Computed values

According to LDA, a (0001) slab of CoNi2 (about 12 Å thick ({111} on the underlying cubic axes)) has a work function of 5.29 eV.
According to EV93, the (11-20) surface of Ag5Cu3 in R3m (7.0 Å film) has a work function of 3.55 eV.
According to PBEsol, Y2Hf2Ir3(10-11) surface in R-3m, No. 166 (7.8 Å film) has a work function of 3.31 eV.
At the HSE06 level, Sc5AsTe5(1 0 0) surface in C2/m, No. 12 (18.1 Å film) shows a work function of 3.80 eV.
According to r2SCAN, Zr2NbAg(1 1 0) surface in P4/mmm, No. 123 (9.6 Å film) has a work function of 4.05 eV.
At the optB88-vdW level, the (11-20) surface of NiAu2Sb6 in P-31m (13.6 Å film) shows a work function of 4.68 eV.
According to PBEsol, the (110) surface of Y5Ir4Ni in P4/mmm (4.7 Å film) has a work function of 3.26 eV.
At the r2SCAN level, the (110) surface of TaCo in Cmcm (12.7 Å film) shows a work function of 4.15 eV.
According to BEEF-vdW, YZr2N3(10-10) surface in P-3m1, No. 164 (14.2 Å film) has a work function of 4.08 eV.
According to PBEsol, CoCu8(1 0 1) surface in I4/mmm, No. 139 (9.7 Å film) has a work function of 4.65 eV.
According to N12, HfZr2MoC4(11-20) surface in R3m, No. 160 (8.1 Å film) has a work function of 3.15 eV.
According to r2SCAN, CoNi2Sn4(0 0 1) surface in C2/m, No. 12 (15.0 Å film) has a work function of 4.15 eV.